First-principles data

Task: estimate the r2SCAN meta-GGA result for VCoSi on GaSb(110).
Answer: interface energy 1.55 J/m²

Task: estimate the r2SCAN meta-GGA result for the GaN (000-1)/Pd2Si interface.
Answer: interface energy 1.80 J/m²